DFT results

## Nb (space group Im-3m), free-standing 1.17 nm thick (110) film, 5 atomic layers, with 6.4 N atoms/nm² adsorbed in an ordered layer on the top face
r2SCAN meta-GGA results
remark: magnetic here, unlike the bulk, perhaps spuriously
N height above the topmost atom of the film: 0.71 Å
smallest N adatom–Nb nearest-neighbour separation: 1.96 Å